Simulation summary

When Mg on the Al sublattice at the Σ5 (310)[001] symmetric tilt GB of Cu3Au-type Al3Sc (A = 1.06 nm² per solute) is calculated with PBEsol (remark: not checked against measurements), the energy change on moving the solute from a substitutional site in bulk Al3Sc to the most stable segregation site is -0.32 eV.
We ran r2SCAN on Ru substituting for Sc at the Al3Sc(111)/N-terminated WC-type TaN(0001) coincidence interface (solute on the most open Sc site, one per 0.87 nm², 1:4 cell match, 0° rotation, TaN strain -1.6% and -1.6%) (remark: not checked against measurements; an idealized interface, with no sites tried inside the TaN) and found that its segregation energy relative to a substitutional site in bulk Al3Sc (negative = favorable segregation) is -0.46 eV.
We ran RPBE on W substituting for Sc at the coincidence interface of Al3Sc(111) with O-terminated α-quartz SiO2(0001) (one solute atom per 0.87 nm², matched at 3:4 surface cells, rotated by 30°, SiO2 strained by 1.7% and 1.7%) (remark: not checked against measurements; an idealized interface, with no sites tried inside the SiO2; the partner has distorted; a lower structure may exist) and found that its energy change on moving the solute from a substitutional site in bulk Al3Sc to the most stable segregation site is -0.57 eV.
We ran RPBE on the Co-for-Al substitution at the coincidence-type interphase boundary between (111)-oriented Al3Sc and (0001)-oriented Ti (solute coverage 1 atom per 0.87 nm², 1:4 coincidence cell, 0° rotation, Ti strained -1.6% and -1.6%) (remark: not checked against measurements; an idealized interface, with no sites tried inside the Ti) and found that its energy change on moving the solute from a substitutional site in bulk Al3Sc to the most stable segregation site is 0.24 eV.